hafnium germanide Hf2Ge (P-62m) by r²SCAN -> Hf–Ge nearest-neighbor distance 2.65 angstrom
sodium yttrium bismuth oxide Na4Y3BiO8 (R-3m) by r²SCAN -> Y–O nearest-neighbor distance 2.29 angstrom, Bi–O nearest-neighbor distance 2.38 angstrom, Na–O nearest-neighbor distance 2.46 angstrom
intermetallic Ba2AgAu2 (Immm) by r²SCAN -> Ag–Au nearest-neighbor distance 3.00 angstrom, Ba–Au nearest-neighbor distance 3.34 angstrom
Zn2InGaO5 (P63/mmc) by r²SCAN -> Ga–O nearest-neighbor distance 1.91 angstrom, Zn–O nearest-neighbor distance 1.96 angstrom, In–O nearest-neighbor distance 2.19 angstrom
strontium palladium germanide SrPdGe (I41md) by r²SCAN -> Pd–Ge nearest-neighbor distance 2.45 angstrom, Sr–Pd nearest-neighbor distance 3.21 angstrom
K2Mg2(SO4)3 (P213) by r²SCAN -> S–O nearest-neighbor distance 1.47 angstrom, Mg–O nearest-neighbor distance 2.04 angstrom, K–O nearest-neighbor distance 2.84 angstrom
sodium cerium fluoride Na3CeF7 (Cm) by r²SCAN -> Ce–F nearest-neighbor distance 2.18 angstrom, Na–F nearest-neighbor distance 2.27 angstrom
potassium tin molybdenum fluoride KSnMoF6 (P3) by r2SCAN+U -> Mo–F nearest-neighbor distance 2.03 angstrom, Sn–F nearest-neighbor distance 2.23 angstrom, K–F nearest-neighbor distance 2.67 angstrom